{"formula": "Ca6FNPbSn", "sg": "F-43m", "xc": "DFT (r2SCAN)", "E_form [eV atom⁻¹]": -1.4}
{"formula": "As2LaMg2", "sg": "P-3m1", "xc": "SevenNet-l3i5 (machine-learned potential)", "V/N [Å³ per atom]": 25}
{"formula": "ordered Hf0.5Zr0.5VGe", "sg": "I4mm", "xc": "hybrid DFT (HSE06)", "V/N [Å³ per atom]": 17}
{"formula": "PtTa4", "sg": "Fmmm", "xc": "DFT (LDA)", "DOS within ~0.4 eV of EF [states/eV per atom]": 1.007}
{"formula": "La4O4Se3", "sg": "Amm2", "case": "biaxially strained by -2.4% in the (010) plane, cell otherwise fixed", "xc": "DFT-PBEsol", "remark": "doubtful", "direction-averaged n(0)": 3.454}
{"formula": "ordered Rb0.5K0.5ZnP", "sg": "P-3m1", "xc": "PET-OMat-S (machine-learned potential)", "V/N [Å³ per atom]": 26}
{"formula": "H2SeTeTl2", "sg": "P-1", "xc": "rVV10", "remark": "doubtful: it relaxed to a cell whose proportions differ from the given one's by over 8%", "E_form [eV atom⁻¹]": 0.0}
{"formula": "Ge6SiC", "sg": "R3m", "case": "-1% uniaxial strain along [0001]", "xc": "GFN1-xTB (tight binding)", "V/N [Å³ per atom]": 21}
{"formula": "NaSeTeTl", "sg": "I2_12_12_1", "case": "using the NaInSeTe cell parameters", "xc": "DFT (r2SCAN)", "remark": "doubtful", "ε(0)": 13}
{"formula": "ordered Sn0.5Si0.5O2", "sg": "I-4", "case": "under 10 GPa pressure", "xc": "DSH", "calculated min. direct gap [eV]": 6.619}
{"formula": "Nb2P4TaW", "sg": "Fmm2", "xc": "DFT-PBEsol", "remark": "without LO-TO splitting", "highest optical phonon frequency at Γ [cm^-1]": 419}
{"formula": "As2Ge2S5", "sg": "P-3m1", "xc": "revTPSS", "effective mass of electrons [mₑ]": 0.27}